DFT results

Si: silicon with 1 Sb added and 3 Si removed, in charge state +1, structure e19e3b | PBEsol | E − E_initial -0.53 eV